| formula | symmetry | functional | free-carrier plasma energy without interband screening [eV] | minimum unscreened plasma energy over polarizations [eV] | lowest-energy plasmon [eV] | −ε_1/ε_2 at 633 nm | solar absorptivity of the opaque material [%] | visible transmittance T_vis at a film thickness of 10 nm [%] |
|---|---|---|---|---|---|---|---|---|
| Sr2RhSn8 | P4/mmm | DFT-r2SCAN | 3.44 | 2.65 | 13.23 | 0.74 | 27 | 18 |